CrCs₂F₄ [Cmce]; r²SCAN+U; enthalpy of formation -2.91 eV/atom
CrCsO₇V₂ [P2/c]; r²SCAN+U; enthalpy of formation -2.39 eV/atom
BiN₂ThU [P4/nmm]; DFT-r2SCAN; enthalpy of formation -1.55 eV/atom
MoP₄ [C2/c]; DFT-r2SCAN; enthalpy of formation -0.39 eV/atom
Tl3CrBrCl4 [C2/c]; r²SCAN+U+rVV10; enthalpy of formation -1.14 eV/atom
GeScV [P4/nmm]; DFT-PBEsol; enthalpy of formation -0.66 eV/atom
CNTh₂ [R-3m]; DFT-r2SCAN; enthalpy of formation -1.10 eV/atom
CrO₃Ra [P6₃/mmc]; r²SCAN+U; enthalpy of formation -2.52 eV/atom
Ba₂O₆SrU [P2₁/c]; DFT-r2SCAN; enthalpy of formation -3.35 eV/atom; vs measured: Ba2O6SrU (perovskite type): formation enthalpy = -3257.3 kJ/mol (298.15 K, solution calorimetry)
Ho₃In₂Mg₃Pd [P-62m]; DFT-r2SCAN; enthalpy of formation -0.56 eV/atom
O₈Pd₃V₂ [R-3m]; r²SCAN+U; enthalpy of formation -1.42 eV/atom
CaZrTiO5 [Pmn21]; DFT-r2SCAN; enthalpy of formation -3.42 eV/atom